Simulation summary

PW91 predicts that an isolated sheet of InBi2SbTe6 (remark: doubtful) has a valence band maximum below the vacuum level of 5.31 eV. rev-vdW-DF2 predicts that the Cl_Se defect (site 1 of 3) in SnHfSe3Te (space group P3m1, #156) (16.7% Cl substitution) has a near-Fermi-level density of states (DOS, window half-width ≈ 0.4 eV) of 0.277 states/eV per atom. GGA-PBE gives a (110) slab of silica (space group I-4, #82) (18.8 Å thin film) a CBM depth below vacuum of 4.33 eV. As measured, SiO2 (amorphous) has an electron affinity of 0.9 eV (300 K, approximate). DFT-LDA predicts that an isolated sheet of orthorhombic germanium monosulfide (space group Pnma, #62) (1L) has a CBM effective mass of 0.26 m₀. DFT-LDA predicts that an isolated sheet of Sn2TiS6 (space group C2/m, #12) (2 ML) has a CBM effective mass of 0.97 m₀. MACE-MPA-0 (machine-learned potential) gives a (001) slab of Co2MoB4 (space group Immm, #71) (12.3 Å thin film) a surface formation energy of 2.52 J m⁻². PET-OMat-S (machine-learned potential) predicts that ReTa (space group Cmmm, #65) has a mean atomic volume of 16.4 Å3/atom. MACE-MPA-0 (machine-learned potential) gives a (100) slab of WNbSi4 (space group C2/m, #12) (16.1 Å thin film) a surface formation energy of 1.96 J m⁻². DFT-LDA gives AgCuF4 (space group P21/c) (remark: doubtful: it includes the strain energy of another functional's geometry) a formation energy per atom of -1.36 eV atom⁻¹. GGA-PBEsol gives the (100) surface of LaAgOS (space group P4/nmm) (8.1 Å film) a CBM depth below vacuum of 2.84 eV. HSE06@PBE predicts that a (110) slab of rock-salt barium selenide (space group Fm-3m, #225) (11.6 Å thin film) has a calculated minimum direct energy gap of 2.363 eV. Experimentally, bulk BaSe (NaCl structure, Fm-3m) has a smallest direct gap of 3.66 eV (2 K, at X). GGA-PBEsol predicts that In substituting for Sn (site 2 of 2) in PbSn2O3 (space group P4/nmm) (1 in 8) (remark: doubtful: it includes the strain energy of another functional's geometry) has a substitution energy of 0.48 eV.